Computed values

| crystal | symmetry | system | theory | remark | result | measured |
|---|---|---|---|---|---|---|
| TaNb5AsP5 | Cm | - | PBEsol | - | volume 15.8 Å³/atom | - |
| La2CdS4 | Fd-3m, No. 227 | - | optB88-vdW | - | bulk modulus 55 GPa | - |
| PdS (palladium sulfide) | P42/mmc, No. 131 | - | HSE06 | - | computed smallest direct gap 1.042 eV | PdS (P42/m): band gap = 1.6 eV |
| La3Ti2N3O4 | I-4m2, No. 119 | at 8 GPa | LDA | - | volume 12.4 Å³/atom | - |
| CaF2-type cobalt disilicide | - | -0.75% biaxial strain in the (110) plane | PBE | - | computed band gap 0.00 eV | - |
| ordered Ge0.125Si0.875 | C2/m, No. 12 | +0.75% biaxial strain in the (010) plane | PBEsol | - | computed band gap 0.39 eV | - |
| antifluorite rubidium sulfide | - | at 3 GPa | PBE | - | lattice constant a 7.478 Å; density 3.224 g/cm³; mean distance to the nearest neighbour 3.238 Å; shortest distance from S to its first shell of neighbours 3.238 Å; longest distance from S to its first shell of neighbours 3.238 Å; change in volume -13.05 % | Rb2S (Fm-3m) at ambient pressure: density = 2912 kg/m³ (298 K); Rb2S (antifluorite, Fm-3m) at ambient pressure: a = 7.65 Å |
| beta-AlNi | - | +1.5% biaxial strain in the (111) plane | EAM (force field) | - | lowest optical phonon at the zone centre (negative if imaginary) 303.3 cm⁻¹ | - |
| Li2TaNbO6 | C2 | +3.6% uniaxial strain along [010] | SevenNet-l3i5+D3(BJ) (machine-learned potential) | - | volume 12.2 Å³/atom | - |
| RuVO4 | Cmmm, No. 65 | - | PBEsol+U | - | density of states within about 0.2 eV of the Fermi level 0.565 states/eV per atom | - |
| In2GaAs3 | Imm2, No. 44 | - | MACE-MPA-0 (machine-learned potential) | - | energy of formation -0.27 eV/atom | - |
| KCu4In6 | P-6m2, No. 187 | - | LDA | without LO-TO splitting | top optical phonon 202 cm-1 | - |
| MgGeO2 | Amm2, No. 38 | at 10 GPa | PBE | - | computed band gap 0.86 eV | - |
| Ge4NH4I | - | two-dimensional structure | HSE06@PBE | - | computed band gap 1.96 eV | - |
| Zr5C2N3 | R-3m | +1.5% biaxial strain in the (0001) plane | r2SCAN | - | density of states within about 0.2 eV of the Fermi level 0.242 states/eV per atom; energy relative to the unstrained cell 8.915 meV/atom; mean in-plane stress, positive in tension 7.580 GPa | - |
| L10 NiFe | - | - | LDA | - | net moment 1.57 μB/atom | Fe0.5Ni0.5 (alloy, Fm-3m): saturation moment per atom = 1.56 μB (single crystal, 300 K, disordered, volume magnetization) |